DFT results

| Formula | Case | Theory | Mixing energy relative to isostructural Sn2SiGeSe8 and Sn2SiGeS8 sheets [meV per atom] |
|---|---|---|---|
| Sn2SiGeSe4S4 | sheet | PBE | -1.903 |